Simulation summary

tetragonal Li4VBr6F (space group I-4m2, no. 119) / r2SCAN+rVV10 / largest atomic moment: 1.82 μB / magnetisation: 0.00 T
orthorhombic Fe(OH)Cl (space group Pmc2_1, no. 26) / GGA-PBE / largest atomic moment: 3.37 μB / magnetisation: 0.00 T / lead of parallel spins over the best other order: -8 meV per magnetic atom
tetragonal KV2F6 (space group P4/mmm, no. 123) / r²SCAN (remark: the magnetic order is undecided) / largest atomic moment: 1.86 μB / magnetisation: 0.46 T / size of the spin polarisation at Fermi level: 100 % / lead of parallel spins over the best other order: 2 meV per magnetic atom
tetragonal FeClF2 (space group P4/mmm, no. 123) / r2SCAN+U / largest atomic moment: 3.96 μB / magnetisation: 0.00 T / lead of parallel spins over the best other order: -197.1 meV per magnetic atom
cubic Co2Zn (space group Fd-3m, no. 227) / GGA-PBE / largest atomic moment: 1.64 μB / magnetisation: 0.97 T / size of the spin polarisation at Fermi level: 60 % / lead of parallel spins over the best other order: 68.9 meV per magnetic atom
orthorhombic MnCo2B (space group Cmcm, no. 63) / r²SCAN / largest atomic moment: 3.17 μB / magnetisation: 1.75 T / size of the spin polarisation at Fermi level: 16 % / lead of parallel spins over the best other order: 97 meV per magnetic atom
GdMnO4 (space group P4/nmm) / r2SCAN+U (remark: the magnetic order is undecided) / largest atomic moment: 6.87 μB / magnetisation: 0.00 T / size of the spin polarisation at Fermi level: 0.0 % / lead of parallel spins over the best other order: -1 meV per magnetic atom
rhombohedral Ni3MnFe2O8 (space group R3m, no. 160) / r²SCAN / largest atomic moment: 3.77 μB / magnetisation: 0.25 T / size of the spin polarisation at Fermi level: 100 % / lead of parallel spins over the best other order: -154 meV per magnetic atom